According to r²SCAN, type-IV clathrate Si (space group No. 191) has an electron mass (in the ab plane) of 0.40 m_e and an electron mass (along c) of 0.88 m_e. In experiments on Si (phase not stated), the electron mass is 0.19 m_e (light electrons (smaller of two masses)) and the electron mass is 0.19 m_e (smallest effective mass).
At the r2SCAN+U level, monoclinic Ag2Ni(BO3)2 (space group No. 12) shows an electron mass (along a) of 1.2 m_e and an electron mass (along b) of 4.9 m_e.